CaLaFeVO6 [Pc]
functional: DFT-r2SCAN
average iron spin moment with its induced spin polarisation included: 4.75 μ_B
average vanadium spin moment with its induced spin polarisation included: 0.84 μ_B